Computed values

Formula; Functional; Remark; Ta-F distance in the transition state (breaking bond) [Å]; F-H distance in the transition state (forming bond) [Å]; Magnitude of the transition state's imaginary frequency (rigid slab) [cm-1]; Net Bader charge on the adsorbate in the transition state [e]; Zero-point correction to the forward barrier [eV]
Ta(NH2)F2* + H* → Ta(NH2)F* + HF* on the N-terminated ε-TaN(10-11) surface; rev-vdW-DF2; "freeing the products takes more than this barrier; a reactant or product has no intact minimum"; 3.22; 1.01; 82; 0.43; 0.02